Computed values

K₂Eu₂BiSb in P4mm, #99 by r2SCAN+U => mean spins with what they induce (Eu) 6.96 μB
MnTi₂GeO₆ in R3, #146 by r2SCAN+U => mean spins with what they induce (Mn) 5 μB
Mn₂MoGe in I4/mmm, #139 by r2SCAN meta-GGA => mean spins with what they induce (Mn) 2.85 μB
Cs₄NaMn₃Br₁₂ in Im-3m, #229 by r2SCAN meta-GGA => mean spins with what they induce (Mn) 4.65 μB
Sr2RhHfO6 in C2/m by r2SCAN meta-GGA => mean spins with what they induce (Rh) 1 μB
SrLaCrSnO₆ in Pc, #7 by r2SCAN+U => mean spins with what they induce (Cr) 3 μB
Na₂TcBr₆ in P2₁/c, #14 by r2SCAN+rVV10 => mean spins with what they induce (Tc) 3 μB
Mn₄CoRu in Cmmm, #65 by r2SCAN meta-GGA => mean spins with what they induce (Co) 1.55 μB